Computed values

formula & space group & functional & result \\
\hline
CuRhTeO6 & P-31c & DFT-r2SCAN & magnitude of the spin contribution to the copper magnetic moment in the presence of SOC 0.77 μB; magnitude of the spin contribution to the rhodium magnetic moment in the presence of SOC 0.42 μB; net spin magnetic moment including spin–orbit interaction 1.99 μB per formula unit \\
Pa$_{2}$O$_{2}$Cl$_{5}$ & Cmmm & r2SCAN+rVV10 & magnitude of the spin contribution to the protactinium magnetic moment in the presence of SOC 0.34 μB \\
Ce$_{2}$Hf$_{2}$O$_{5}$S$_{2}$ & I4/mmm & DFT-r2SCAN & magnitude of the spin contribution to the cerium magnetic moment in the presence of SOC 0.95 μB; net spin magnetic moment including spin–orbit interaction 1.98 μB per formula unit \\
cesium thallium vanadium fluoride CsTl$_{2}$V$_{3}$F$_{12}$ & R-3m & r2SCAN+U & magnitude of the spin contribution to the vanadium magnetic moment in the presence of SOC 1.52 μB; net spin magnetic moment including spin–orbit interaction 6.00 μB per formula unit \\
Rb2NpPuS4 & P2/m & r2SCAN+rVV10 & magnitude of the spin contribution to the neptunium magnetic moment in the presence of SOC 3.48 μB; magnitude of the spin contribution to the plutonium magnetic moment in the presence of SOC 4.62 μB; net spin magnetic moment including spin–orbit interaction 8.72 μB per formula unit \\
yttrium cobalt iridium germanide Y$_{2}$CoIr$_{3}$Ge$_{4}$ & P-4m2 & DFT-r2SCAN & magnitude of the spin contribution to the cobalt magnetic moment in the presence of SOC 0.97 μB \\
gadolinium bismuth oxide GdBiO$_{4}$ & P2$_{1}$/c & DFT-r2SCAN & magnitude of the spin contribution to the gadolinium magnetic moment in the presence of SOC 6.82 μB \\
BiMnO(PO$_{4}$) & P-1 & r2SCAN+U & magnitude of the spin contribution to the manganese magnetic moment in the presence of SOC 4.21 μB \\